Compound & Symmetry & System & Theory & Remark & Result & measured \\
\hline
CaCl8MgSr2 & Cmmm, #65 & under biaxial strain of +2% in the (100) plane & HSE06 & - & volume 30.2 Å³/atom & - \\
AlFe14Sn & Cmmm, #65 & under biaxial strain of -2% in the (010) plane & r2SCAN & doubtful & volume 12.1 Å³/atom & - \\
Co2IrNi3Ga2 & P-4m2 & +1.5% biaxial strain in the (001) plane & r²SCAN+rVV10 & - & calculated band gap 0.00 eV & - \\
Cu2Sb-type manganese aluminum germanide & P4/nmm, #129 & under biaxial strain of -0.75% in the (001) plane & HISS & - & magnetic moment 1.08 μB/atom & unstrained MnAlGe (Cu2Sb type, P4/nmm): saturation moment per atom 0.567 μB \\